First-principles data

compound, space group, case, method, remark, result
monoclinic Hf₂Se₃Te, Cm, -, vdW-DF-C09, doubtful, density of states within about 0.2 eV of the Fermi energy 0.100 states/eV per atom
rhombohedral ScSbSeTe₂, R3m, "nanosheet, number of layers: 3", PBE+D3(BJ), -, density of states within about 0.2 eV of the Fermi energy 0.222 states/eV per atom
CoPtGeSi, P21, -, optB86b-vdW, -, density of states within about 0.2 eV of the Fermi energy 0.545 states/eV per atom
orthorhombic Pt₂GeSi(100), Pmn2₁, d_slab = 7.3 Å, DFT-LDA, -, density of states within about 0.2 eV of the Fermi energy 0.401 states/eV per atom
orthorhombic TaNb(010), Cmmm, d_slab = 13.9 Å, r²SCAN, -, density of states within about 0.2 eV of the Fermi energy 1.283 states/eV per atom
WMoSi4, C2/m, "(110) surface, 8.9 Å film", GGA-PBE, -, density of states within about 0.2 eV of the Fermi energy 0.474 states/eV per atom
tetragonal NaBi(110), P4/mmm, d_slab = 12.0 Å, GGA-PBEsol, -, density of states within about 0.2 eV of the Fermi energy 0.545 states/eV per atom
monoclinic Sn₂PbSi(010), P2₁/m, d_slab = 6.7 Å, r²SCAN, -, density of states within about 0.2 eV of the Fermi energy 0.376 states/eV per atom
Mo, Im-3m, "(110) surface, 8.8 Å film", DFT-LDA, -, density of states within about 0.2 eV of the Fermi energy 0.944 states/eV per atom
hexagonal LiHg₃(0001), P6₃/mmc, d_slab = 9.6 Å, GGA-PBEsol, doubtful, density of states within about 0.2 eV of the Fermi energy 0.464 states/eV per atom
monoclinic FeCo₂Ni₂(100), C2/m, d_slab = 10.6 Å, GGA-PBE, -, density of states within about 0.2 eV of the Fermi energy 1.146 states/eV per atom; spin polarization P close to the Fermi level -73.97 %; largest on-site spin moment 2.752 μ_B
NiAl, C2/m, "(100) surface, 21.4 Å film", r2SCAN+rVV10, -, density of states within about 0.2 eV of the Fermi energy 0.541 states/eV per atom